Calculated properties

At the PBEsol level, NiFe2Co (P3m1) (fixed CoPd2Ni cell) shows a total magnetic moment per atom of 1.93 μB per atom.